[hybrid DFT (HSE06)] BaSrTi2O6 in P4/mmm, (101) surface, ending in half a plane of SrO over TiO2, from the bulk band edges: IP = 6.17 eV
[DFT (r2SCAN)] strontium calcium oxide (SrCaO2) in I41/amd, (101) surface, top layer SrO, then CaO, from the bulk band edges: IP = 3.59 eV
[DFT (r2SCAN)] SrSn(PO4)2 in C2/c, (100) surface, top layer a half layer of Sr, then O, from the bulk band edges: IP = 4.92 eV
[DFT (r2SCAN)] Cu3PSe3S in Cm, (010) surface, top layer CuSe, then CuSe, from the bulk band edges: IP = 5.55 eV
[r2SCAN+rVV10] BaCu2SnSeS3 in P1, (010) surface, top layer a half layer of Ba, then Se, from the bulk band edges: IP = 3.62 eV
[hybrid DFT (HSE06)] monoclinic lanthanum scandium borate in C2/c, (11-1) surface, top layer O, then 2 O, from the bulk band edges: IP = 7.68 eV
[DFT (r2SCAN)] platinum gallium tantalum oxide (PtGaTaO6) in P42nm, (110) surface, top layer 3 O, then Pt2Ga2Ta2O6, from the bulk band edges: IP = 7.36 eV
[hybrid DFT (HSE06)] ZnInGaTe3S in P1, (001) surface, top layer a half layer of Ga, then 2 Te, from the bulk band edges: IP = 5.39 eV
[hybrid DFT (HSE06)] celestine (SrSO4) in Pnma, (100) surface, ending in O over S, 2 O and Sr, from the bulk band edges: IP = 10.27 eV
[r2SCAN+U] 9R-barium manganese trioxide, (10-14) surface, top layer a half layer of O, then Mn, from the bulk band edges: IP = 6.12 eV
[DFT (r2SCAN)] SnB2S4 in P21/c, (110) surface, top layer SnB, then SnS, from the bulk band edges: IP = 5.38 eV
[r2SCAN+rVV10] lithium barium antimonide (LiBaSb) in P63/mmc, (10-10) surface, top layer a half layer of Ba, then LiSb, from the bulk band edges: IP = 2.94 eV
[hybrid DFT (HSE06)] barium strontium molybdenum oxide (Ba3SrMo4O16) in P1, (01-1) surface, top layer 2 Ba, then 2 O, from the bulk band edges: IP = 6.45 eV
[DFT (r2SCAN)] Np(P2S6)2 in I41/a, (110) surface, ending in S over 2 S, S, P, P and S, from the bulk band edges: IP = 6.68 eV
[hybrid DFT (HSE06)] NpI3 in Cmcm, (001) surface, ending in I over NpI, I and I, from the bulk band edges: IP = 6.62 eV
[r2SCAN+rVV10] C6H8Ag2N4O6S in P-1, (100) surface, top layer H, then O (out of HO), H (out of HO) and O, from the bulk band edges: IP = 5.58 eV
[DFT (r2SCAN)] silver aluminum sulfide (AgAl5S8) in F-43m, (110) surface, top layer S (out of AlS2), then AlS (out of AlS2) and AgAl3S4, from the bulk band edges: IP = 5.82 eV
[DFT (r2SCAN)] indium(III) tungstate in Pbcn, (010) surface, top layer 4 O, then W and 2 W, from the bulk band edges: IP = 10.34 eV
[hybrid DFT (HSE06)] PbSnTe2 in P4/mmm, (001) surface, ending in PbTe over SnTe, from the bulk band edges: IP = 3.68 eV
[r2SCAN+U] barium cobalt oxide (Ba5Co5O14) in C2, (100) surface, top layer Ba2CoO2, then O, from the bulk band edges: IP = 4.45 eV
[hybrid DFT (HSE06)] Na(H3PO4)(HSO4) in P21, (001) surface, ending in O over Na, from the bulk band edges: IP = 8.76 eV
[hybrid DFT (HSE06)] HoPO4 in I41/amd, (101) surface, ending in Ho over 2 O, from the bulk band edges (remark: 4f levels left out): IP = 6.37 eV
[hybrid DFT (HSE06)] strontium copper hafnium sulfide (Sr2Cu2HfS5) in C2/m, (20-1) surface, top layer a half layer of HfS2, then Cu, from the bulk band edges: IP = 6.02 eV
[r2SCAN+U] Ni3Mo2O8(TeO3) in C2/m, (11-1) surface, top layer O, then NiO, O and NiO2, from the bulk band edges: IP = 6.93 eV
[hybrid DFT (HSE06)] silver indium gallium sulfide (Ag2InGaS4) in I-4, (110) surface, top layer AgGaS2, then S, from the bulk band edges: IP = 6.51 eV
[hybrid DFT (HSE06)] C22H34Co2N2O20 in P-1, (10-1) surface, ending in H over CO and O, from the bulk band edges: IP = 6.39 eV
[DFT (r2SCAN)] MgB9N in R-3m, (0001) surface, top layer Mg, then 3 B, from the bulk band edges: IP = 5.29 eV
[hybrid DFT (HSE06)] Rb2LiVCl6 in C2/m, (31-1) surface, ending in 2 Cl over Rb2LiVCl2, from the bulk band edges: IP = 7.55 eV
[hybrid DFT (HSE06)] K2LiAlP2 in Ibam, (011) surface, ending in P over K, from the bulk band edges: IP = 4.15 eV
[DFT (r2SCAN)] AgCd2AlS4 in I-42m, (001) surface, ending in half a plane of Cd over 2 S, from the bulk band edges: IP = 5.75 eV
[hybrid DFT (HSE06)] barium gold tin sulfide (BaAu2SnS4) in C2221, (010) surface, top layer Ba, then 2 S, from the bulk band edges: IP = 4.46 eV
[DFT (r2SCAN)] yttrium ruthenium oxide (YRuO4) in P21/c, (001) surface, top layer O, then Y, from the bulk band edges: IP = 5.27 eV